With transition-state theory on r2SCAN+rVV10, we obtain for one HF molecule in low-k organosilicate glass (SiCOH) with a 1:3 CH3:Si ratio (Si30C10O55H30 supercell) (remark: not checked against measurements; the glass is a bond-switching model; uncertain by an order of magnitude or more; a real film may be far more permeable; in some cells a lower path may be missing, or the gas only turns or shifts at the saddle) a dilute-gas permeability at 200 °C (log10 of the value in mol/(m s Pa), median of 5 cells) of -11.7 and a dilute-gas permeability at 400 °C (log10 of the value in mol/(m s Pa), median of 5 cells) of -12.2.
With transition-state theory on r2SCAN+rVV10, we obtain for one H2O molecule in densified amorphous SiO2 (at one cell's bottleneck, in a ring of 10 Si and 10 O atoms, centred 1.91 Å from the nearest atom of the undisturbed glass, closest contact H to O 1.69 Å) (remark: not checked against measurements; the glass is a bond-switching model; uncertain by an order of magnitude or more; a real film may be far more permeable) a log10 P at 200 °C for that cell (dilute-gas permeability P in mol/(m·s·Pa)) of -22.3, a log10 P at 400 °C for that cell (dilute-gas permeability P in mol/(m·s·Pa)) of -20.3 and a log10 P at 900 °C for that cell (dilute-gas permeability P in mol/(m·s·Pa)) of -18.2.
Calculations on one CH4 molecule in Si27C18O45H54 model of organosilicate glass (SiCOH) with a methyl-to-silicon ratio of 2:3 (at one cell's bottleneck, centred 1.98 Å from the nearest atom of the undisturbed glass, closest contact H to H 2.02 Å) with transition-state theory on r2SCAN+rVV10 (remark: not checked against measurements; the glass is a bond-switching model; one of the path's saddles is unconfirmed, so the barrier may be too low; uncertain by an order of magnitude or more; a real film may be far more permeable) yield a log10 P at 25 °C for that cell (dilute-gas permeability P in mol/(m·s·Pa)) of -15.1, a log10 P at 200 °C for that cell (dilute-gas permeability P in mol/(m·s·Pa)) of -14.7 and a log10 P at 400 °C for that cell (dilute-gas permeability P in mol/(m·s·Pa)) of -14.3.